DFT results

With HSEsol, we obtain for iron orthogermanate (Fd-3m) a unit cell dimension a of 8.343 Å. As measured, it has a = 8.411 Å (spinel, normal spinel). Calculations on Ag2KSbS4 (I-42m) with BLYP (remark: it relaxed far from the starting structure) yield a formation energy per atom of -0.43 eV/atom. With DFT-LDA, we obtain for Tl3AsSe3 (R3m) a formation energy per atom of -0.24 eV/atom. Calculations on tetragonal bismuth oxybromide with r2SCAN0 yield a highest zone-centre mode frequency (LO/TO splitting included) of 555 cm^-1.